Computed values

## monoclinic gallium sesquioxide, Cd<sub>Ga</sub> defect, Ga site, CN = 6 (O), d<sub>avg</sub> = 2.00 Å, M = 1 μB (q = 0), 0 μB (q = -1)
DD-r2SCAN results
remark: the host also self-traps holes; such values missed their lab check
vertical PL energy, valence band hole captured by the defect at q = -1: 0.72 eV
vertical absorption energy for exciting a valence band electron to the defect at charge 0: 2.84 eV

## the third transition state in the aqueous cleavage of the Si-N bond of SiF3-N(SiH3)2 (a cluster model of silicon nitride) by acid hydrolysis with H3O⁺, 1 further explicit water, etchant at 1 mol/L, associative path; at this point: Si-N breaks and H transfer
ωB97M-V/SMD//B3LYP-D4 results
WBI of the Si–N bond to the leaving group: 0.16
IAO atomic charge at the Si centre: 2.10 e
IAO partial charge of the leaving nitrogen atom: -1.15 e

## excess Sb atom in non-crystalline Ta<sub>4</sub>N<sub>5</sub>, geometry-optimized from the largest cavities, site average
PBEsol on r2SCAN geometries results
remark: the same calculation in r2SCAN missed its lab check; a learned potential made the glass; an estimate, as the glass settled further at some sites; single hops understate the barrier to diffusion
solution energy at the easiest hop's saddle against bulk Sb: 3.76 eV

## O vacancy with added Cl near the interface of amorphous SiO<sub>2</sub> on β-Ga<sub>2</sub>O<sub>3</sub>(-201), β-Ga<sub>2</sub>O<sub>3</sub>, d = 1.0 Å from interface 1
HISS results
remark: one site in one model; shallow levels aren't counted
stable charge state at E<sub>F</sub> = VBM of β-Ga<sub>2</sub>O<sub>3</sub>: 1 e
stable charge with the Fermi level at the CBM of β-Ga<sub>2</sub>O<sub>3</sub>: -1 e

## amorphous In-Ga oxide (In:Ga = 1:5), O atom (neighbours Ga at 1.86 Å (which has 5 O), Ga at 1.91 Å (4 O), Ga at 1.97 Å (6 O); 2.93 Å from the defect) at an O vacancy with one H 3.3 Å away (charge 0; as H on metal; the missing O was bonded to 3 Ga; the metals nearest to the vacant site are Ga at 1.4 Å, Ga at 1.8 Å, Ga at 2.2 Å, Ga at 3.2 Å and Ga at 3.6 Å)
r2SCAN results
remark: a learned potential made the glass; this form is never the stable one in HSE06
s-projected atomic spin population (PAW sphere): 0.005 electrons
p component of the local spin magnetization in the PAW sphere: 0.065 electrons

## hydroxyl-covered anatase TiO<sub>2</sub>(001) with a terminal OH density of 4.7 × 10¹⁴ cm⁻², Si atom (in Cl3Si; bonded to 3 Cl, and to O of the surface) of the adsorbed product of the step O-H* + SiCl4 → O-SiCl3* + HCl, coverage 0.78 × 10¹⁴ cm⁻²
PBEsol ΔSCF on r2SCAN+rVV10 geometries results
remark: its lab check passed, but had no case like this; the real surface's full reconstruction is left out; the product may have lower forms
E<sub>B</sub>(Si 2p3/2) (adsorbate-free surface E<sub>vac</sub> = 0, calibrated to one experimental line): 108.51 eV

## the aqueous cleavage of the Si-Si bond of SiH3-SiH3 (a cluster model of silicon) by OH⁻, 4 further explicit waters, etchant at 1 mol/L, associative path
ωB97M-V/SMD//B3LYP-D4 results
remark: this method missed its lab check
Δ‡G at 25 °C (greatest increase from the reactants or any preceding local minimum): 43.6 kJ/mol
common logarithm of the transition-state theory (TST) rate per bond per second in 1 molar etchant at 25 °C: 5.2
base-10 logarithm of the second-order rate constant per bond in L/(mol·s) from the Eyring equation at 25 °C and infinite dilution: 5.2

## O dangling bond (backed by one Ge) near the interface of GeO<sub>2</sub> on Ge(110), 1.6 Å from interface 1 on the amorphous GeO<sub>2</sub> side
HSE06 results
remark: one site in one model
integrated spin density in charge state -1: 0.00 μ_B
d(O–Ge), shortest bond of the O atom, q = -1: 1.726 Å
IAO charge of the O atom, charge state -1: -0.85 e

## unsupported (101) nanosheet comprising 6 cationic layers of t-ZrO<sub>2</sub> (P42/nmc), indexed on a 3.6 × 3.6 × 5.2 Å cell, with 2 H2O taken up on each face, doped with 2 Al for Zr and 1 O vacancy per 45 Å² cell, dopants in the second cation layer
PBEsol on r2SCAN+rVV10 geometries results
remark: not checked against measurements; includes a lasting rearrangement of the host
solution energy relative to corundum and monoclinic ZrO<sub>2</sub>: 0.710 eV per Al

## clean Ge(100)-p(2×2) surface with asymmetric dimers, C atom (bonded to 3 H and C; one of 2 alike) of intact adsorbed acetone, coverage 0.78 × 10¹⁴ cm⁻²
r2SCAN on r2SCAN+rVV10 geometries results
ground-state q<sub>Bader</sub>(C): 0.09 e
net Bader charge of the core-ionized carbon atom, core-hole charge included: -1.11 e
increase in the adsorbate's Bader electron population with the core hole (an overestimate of the charge transfer): 0.32

## SiHCl<sub>2</sub>I + HI → SiHClI<sub>2</sub> + HCl (gas-phase protonolysis)
ωB97X-D3(BJ) results
entropy of activation at 298 K and 1 bar (singlet pathway, from separated reactants): -144.5 J/(mol K)
change in zero-point energy on going from the free reactants to the singlet transition state: 1.0 kJ/mol

## interstitial O near the Si(110)/SiO<sub>2</sub> interface, on the a-SiO<sub>2</sub> side, 4.8 Å from interface 1, bonds to Si: 2 at charge 0, 2 at charge -2
r2SCAN results
remark: one site in one model; one charge is only metastable; the defect moves or rebonds away from this site; not converged with the cell's size; its depth differs with its charge; the same calculation in HSE06 missed its lab check
E<sub>t</sub> − E<sub>v</sub> (0/-2), Si: -0.32 eV
E<sub>t</sub> − E<sub>v</sub> (-1/-2), Si: -0.94 eV

## amorphous In-Zn-O with In:Zn = 1:1, O atom (bonded to 3 In and 1 Zn; 2.87 Å from the defect) at an O vacancy (charge 0; the missing O was bonded to 2 In and 2 Zn; nearest metals In at 1.7 Å, In at 2.0 Å, Zn at 2.1 Å, Zn at 2.5 Å and In at 3.6 Å)
LAK on r2SCAN geometries results
remark: such values missed their lab check; a learned potential made the glass; the sign means little, as η is near 1
NQCC C_Q for ¹⁷O: 1.67 MHz

## clean Cu(110), ordered monolayer of the carboxylic acid C7H6O2 (R-COOH → RCOO* + ½ H2, R = phenyl), 1-molecule cell, 3.72 molecules/nm²
optB88-vdW on rev-vdW-DF2 geometries results
remark: this kind of calculation missed its lab check; such changes were mostly too negative; noisy by about 0.05 eV; a thicker slab binds a little more weakly
work function difference (coated minus uncoated): -0.49 eV

## amorphous Ga-Zn oxide (Ga:Zn = 1:2), O atom (bonded to 1 Ga and 3 Zn; 2.94 Å from the defect) at an O vacancy holding one H (charge +1; as H on metal; the missing O was bonded to 1 Ga and 3 Zn; nearest metals Ga at 1.8 Å, Zn at 2.3 Å, Zn at 2.4 Å, Zn at 2.5 Å and Zn at 3.6 Å)
HSE06 on r2SCAN geometries results
remark: such values missed their lab check; a learned potential made the glass; the sign means little, as η is near 1
NQCC C_Q for ¹⁷O: -1.46 MHz

## amorphous In-Ga-Zn-O (In:Ga:Zn = 5:1:6), In atom (bonded to 6 O; 3.57 Å from the defect) at an O vacancy holding one H (charge +1; as H on metal; the missing O was bonded to 3 In and 1 Zn; nearest metals Zn at 2.0 Å, In at 2.3 Å, In at 2.4 Å, In at 2.8 Å and In at 2.8 Å)
r2SCAN results
remark: such values missed their lab check, which had only other elements; a learned potential made the glass
C_Q (e²qQ/h) of ¹¹⁵In: 218 MHz
electric field gradient asymmetry parameter: 0.14

## dangling bond on an N atom bonded to two Si, near Si<sub>3</sub>N<sub>4</sub>/polar-Al<sub>0.25</sub>Ga<sub>0.75</sub>N interfaces, 5.4 Å on the a-Si<sub>3</sub>N<sub>4</sub> side of interface 1, Al<sub>0.25</sub>Ga<sub>0.75</sub>N(0001) metal face
HSE06 results
remark: one site in one model; this method missed its lab check
thermodynamic charge-state transition energy (+1/0) from the valence band top of Al<sub>0.25</sub>Ga<sub>0.75</sub>N: 1.75 eV
thermodynamic charge-state transition energy (0/-1) from the valence band top of Al<sub>0.25</sub>Ga<sub>0.75</sub>N: 1.95 eV

## Zn5 cluster on Ti(0001), before reaction with the surface
r2SCAN+rVV10 results
remark: this method missed its lab check; a larger cell may hold a lower, longer shape; the slab's magnetism may be an artefact; the heaped form may be barely stable, or a saddle
total energy difference, heaped or upright configuration minus flat-lying configuration: 1.17 eV

## Mo(110)-electrode/monoclinic HfO<sub>2</sub>(010)/Mo(110)-electrode structure, Hf atom (bonded to 6 O at 2.10 to 2.29 Å and 1 N at 2.20 Å; bonded to the added N; 2.9 Å into the monoclinic HfO2(010) from the electrode's outer plane) at N on O's site (1.4 Å outside the electrode's outer plane) in a stack
r2SCAN results
remark: one small model of the interface
q<sub>Bader</sub>(Hf) in the ground state: 2.62 e
electron gain Δn at the core-hole site (bands within ~1 eV of E<sub>F</sub>): 0.38

## TiN(111)–orthorhombic Hf<sub>0.5</sub>Zr<sub>0.5</sub>O<sub>2</sub>–TiN(111) sandwich structure with its oxygen content raised by 5.6 atoms/nm², Cl on O's site (1.5 Å into the orthorhombic Hf0.5Zr0.5O2 from the electrode's outer plane that the polarization points towards; nearest its centre are Cl at 0.0 Å, Ti at 2.4 Å and Hf at 2.4 Å) in a stack
PBEsol on r2SCAN geometries results
remark: atoms' shifts narrowly missed their lab check; one small model of the interface; the oxide has a head-to-head domain wall
mean initial-state O 1s core-electron binding energy shift (ΔCEBE) induced by the defect on 2 atoms lying 3.2 Å from its centre: 0.05 eV
defect-induced initial-state ΔE<sub>B</sub>(N 1s) for one atom at a distance of 3.2 Å from the defect center: -0.04 eV
defect-induced initial-state ΔE<sub>B</sub>(O 1s) for one atom at a distance of 3.4 Å from the defect center: 0.07 eV

## S in-diffusion at Si-terminated PtSi(011), axis setting b < a < c, 1.3 S atoms nm⁻², from the most stable adsorption site to that in the 0–2.37 Å depth window
BEEF-vdW + harmonic transition-state theory on rescaled rev-vdW-DF2 geometries and vibrations results
remark: not checked against measurements; the saddle leads to a state with a displaced host atom
decimal logarithm of the rate constant k in reciprocal seconds at 200 °C: -30.5
decimal logarithm of the rate constant k in reciprocal seconds at 300 °C: -23.1
decimal logarithm of the rate constant k in reciprocal seconds at 400 °C: -17.9

## reconstructed bare β-Si<sub>3</sub>N<sub>4</sub>(0001), one impact of a neutral 25 eV Ar atom, perpendicular impact, aimed 1.78 Å laterally from a N atom 0.8 Å beneath the top and 0.46 Å from a Si atom 1.9 Å beneath the top, 0 K slab, at the instant of greatest force on the projectile
HSE06 on r2SCAN geometries results
remark: not checked against measurements; one trajectory, not a mean
relative potential energy (reference: substrate at rest, projectile far from the surface): 14.27 eV

## amorphous In-Ga-Zn oxide (In:Ga:Zn = 2:1:3), O atom (of a hydroxyl; neighbours In at 2.20 Å (which has 5 O), Zn at 2.26 Å (5 O), In at 2.40 Å (6 O); H at 1.005 Å; 1.0 Å from the defect) at interstitial H (charge +1; as a hydroxyl; nearest metals In at 2.5 Å, In at 2.6 Å, Ga at 2.6 Å, Zn at 2.7 Å and In at 2.7 Å)
r2SCAN ΔSCF results
remark: a learned potential made the glass; without the cell's charged background, about 0.2 eV higher per unit of positive charge
O 1s binding energy relative to the average for oxygen in the defect-free film: 1.28 eV

## hexagonal La2O3 [P-3m1], Y on La's site next to Y on La's site, charge -1, spin 1/2, about C1 symmetry, nucleus: Y with 7 O at 2.23 to 2.78 Å, part of the defect, 7.2 Å from the atom with the most spin
HSE06 results
remark: the defect's images may have set the spin's place; the isotropic part lacks core polarization
⁸⁹Y HFC principal value (smallest in magnitude): 0.10 MHz
⁸⁹Y hyperfine A-tensor eigenvalue of second-largest magnitude: 0.11 MHz
⁸⁹Y principal hyperfine coupling constant (largest in magnitude): 0.15 MHz

## RuSi [Pm-3m], dissolved V, rich limits set by the pure elements or spontaneous vacancies, ignoring other compounds
RPBE on r2SCAN geometries results
remark: not checked against measurements; the lone guest isn't fully relaxed; this route is in doubt
equilibrium interstitial diffusion activation energy Q in the Ru-rich limit, measured from its lowest-energy site: 6.47 eV
equilibrium interstitial diffusion activation energy Q in the Si-rich limit, measured from its lowest-energy site: 6.72 eV

## AlAs (F-43m) with Te on 1.56% of the As sites (3.4×10²⁰ cm⁻³), periodic array of neutral dopants, at the undoped r2SCAN lattice, no spin-orbit coupling
LAK on r2SCAN geometries results
remark: not checked against measurements
E<sub>F</sub> − E<sub>C</sub> (undoped host with the same number of electrons in jellium): 0.198 eV

## reaction Ru(Me-amd)2(CO)2* → Ru(Me-amd)2(CO)* + CO* on Ru(10-15) precovered with 10.6 B per nm², 1.69 nm² cell, Me-amd: N,N'-dimethylacetamidinate
harmonic transition-state theory on rev-vdW-DF2 results
remark: this method missed its lab check on clean surfaces' barriers; the surface itself rearranges; a bond is so stretched that an adsorbate may be little more than its pieces; the barrier may be far too high, as the path may not begin at the reactant's lowest pose; the saddle has no imaginary mode on a rigid slab; the search may have missed a lower arrangement of the layer; may be too fast, as any rise to the separated fragments isn't counted
log10 of the forward rate constant in s⁻¹ at 200 °C: 8.9
log10 of the forward rate constant in s⁻¹ at 300 °C: 9.5
log10 of the forward rate constant in s⁻¹ at 400 °C: 9.9

## w-aluminium nitride, O<sub>N</sub>-Si<sub>Al</sub> pair, charge +1, spin 1/2, about Cs symmetry, nucleus: N with 1 Si at 1.78 Å and 3 Al at 1.92 to 1.95 Å, 1.78 Å from the atom with the most spin, mean of 2 alike
HSE06 results
remark: this charge is never the stable one
isotropic part of the nitrogen-14 hyperfine tensor: 22.8 MHz
¹⁴N anisotropic hyperfine constant b (A∥ = a + 2b): 2.86 MHz
quadrupolar coupling constant C<sub>Q</sub> for nitrogen-14: 1.03 MHz
asymmetry parameter η: 0.17
atomic spin population (Voronoi partitioning): 0.060 electrons
s-projected spin magnetization within the atom's PAW sphere: 0.007 electrons

## Ru<sub>2</sub>Al<sub>3</sub> [#139], molybdenum diffusion via vacancies, replacing aluminum, with an aluminum-site vacancy as its partner
r2SCAN results
Bader charge of Mo in the lowest-energy configuration: 0.81 e
magnetic moment of the molybdenum atom in the minimum-energy configuration: 0 μ_B
relaxation volume in the lowest-energy state: -3.7 Å^3
nearest molybdenum-ruthenium separation in the lowest-energy state: 2.56 Å
nearest molybdenum-aluminum separation in the lowest-energy state: 2.91 Å

## the reaction MoOBr* → MoBr* + O* on Si-terminated Mo5Si3(110)
r2SCAN+rVV10//rev-vdW-DF2 results
remark: the same calculation in rev-vdW-DF2 missed its lab check; the saddle has no imaginary mode on a rigid slab
activation energy from the adsorbed reactant: 0.39 eV

## Si0.5Ge0.5(100), with OH on each dimer's Si and H on its Ge, on alternate sides of the row, C atom (in C5H13AlO; bonded to 3 H and Al; one of 2 alike) of reacted AlMe2(OiPr) (turned into C5H14AlO2 (with OH from the slab, on Si)), coverage 0.82 per nm²
r2SCAN ΔSCF on r2SCAN+rVV10 geometries results
remark: its lab check passed, but had no case like this; one random arrangement of the alloy; other products may be lower
E<sub>B</sub>(C 1s) (adsorbate-free surface E<sub>vac</sub> = 0, calibrated to one experimental line): 287.81 eV

## heavily manganese-doped ZnO (P63mc, 2.78% of the zinc replaced, 1.2×10²¹ dopant atoms/cm³), regularly spaced neutral dopants, constrained to the pristine r2SCAN cell, no SO coupling
r2SCAN results
remark: not checked against measurements; other states lie between the host-like edges
computed energy gap between the highest occupied and lowest unoccupied bands of the doped cell on the k-point mesh: 0.339 eV